Calculated properties

With r2SCAN-D4/SMD//B3LYP-D4, we obtain for the aqueous cleavage of the Zn-O bond of Zn(OH)(H2O)2-OZn(OH)(H2O)2 (a cluster model of an oxide of In, Ga, Zn or Sn, such as IGZO or ITO) by NH2OH (by its O) (microsolvated by 3 extra waters, 1 mol/L etchant, metal binds the entering ligand first) (remark: this method missed its lab check; the metal has fewer neighbors than in many solids, so may react far more easily than its film; the metal may hold too few waters; ωB97M-V's barriers on metals are below measured ones; forms with a further bridge, which can be much lower, were left out) a maximum Gibbs energy rise from the reactants or any on- or off-path minimum to a later transition state at 25 °C of 37.5 kJ/mol and a log10 of the pseudo-first-order Eyring rate constant per bond in s⁻¹ at 25 °C and 1 mol/L etchant of 6.2.
With DFT-r2SCAN, we obtain for a vacancy on the N sublattice in wurtzite aluminium nitride (lowest-energy configuration for each charge state) (remark: not checked against measurements) a lowest principal value of the elastic dipole tensor for q = +1, EF = E_VBM (positive = expansive) of -3.5 eV, a P2 (principal elastic dipole components ordered P1 ≤ P2 ≤ P3, positive = expansive), q = +1, EF = E_VBM of -3.5 eV and a most positive principal value of the elastic dipole tensor for charge state +1, Fermi level pinned at the VBM (positive for an expansive defect) of 5.0 eV.
Calculations on wurtzite GaN with Mg on 8.33% of the cation sites and Si on 8.33% of the cation sites ((0001) film at -2% biaxial strain, one quasi-random Ga40Mg4Si4N48 cell, single domain) with DFT-r2SCAN (remark: the same calculation in r2SCAN+rVV10 missed its lab check) yield a d33,f (clamped film, out-of-plane) of 1.20 pm/V.
With DFT-r2SCAN, we obtain for an O atom (bonded to 2 Ga and 1 Zn at 1.84 to 1.94 Å) (the higher in coupling of 2 such) in amorphous multicomponent oxide with In, Ga and Zn cations in a mole ratio of 1:2:1 (defect-free quenched configuration #4) (remark: such values missed their lab check; a learned potential made the glass) a NQCC C_Q for ¹⁷O of 5.46 MHz and an asymmetry parameter η of the electric field gradient tensor of 0.57.